Computed values

formula & symmetry & functional & formation energy [eV per atom] \\
\hline
monoclinic YGaCl$_{4}$ & C2/c & r2SCAN+rVV10 & -2.04 \\
cubic Tm$_{3}$Au$_{3}$Sb$_{4}$ & I$\bar{4}$3d & r2SCAN & -0.88 \\